Simulation summary

Task: estimate the rev-vdW-DF2 result for a sheet of GeSc2SeTe3 (+0.5% biaxial strain in its plane).
Answer: energy relative to the unstrained cell 0.325 meV/atom and mean in-plane stress, positive in tension 0.603 N/m

Q: What does LAK give for tetragonal Pb2SSe (P4/mmm) (uniaxial strain ∥ [001]: +2%, transverse dimensions constant)?
A: The energy relative to the unstrained cell is 3.782 meV/atom and the uniaxial stress, positive in tension is 2.001 GPa.

Task: estimate the PBE result for ZnSnO3 (C2/m) (+1.2% uniaxial strain along [010]) (remark: doubtful: it includes the strain energy of another functional's geometry).
Answer: energy relative to the unstrained cell -2.604 meV/atom

Q: What does PBE give for Cd2MgSeTe2 (P3m1) (+1% biaxial strain in the (0001) plane)?
A: The energy relative to the unstrained cell is 1.198 meV/atom and the mean in-plane stress, positive in tension is 0.657 GPa.